Simulation summary

Formula & Space group & System & Method & Result & measured \\
\hline
β-CuI & P-3m1 & ultrathin sheet, 3 monolayers & v2-sregTM & electron affinity 2.89 eV & CuI (F-43m): electron affinity 3 eV \\
orthorhombic MoTaSe4 & Pmma & S_Se center (next to 2 Mo and 1 Ta), 1/16 substitution & r2SCAN+D3(BJ) & lattice constant a 12.87 Å; lattice constant b 3.372 Å; lattice constant c 5.850 Å; mean distance from the doped site to its 3 nearest neighbours 2.422 Å; change in volume per atom -0.767 % & - \\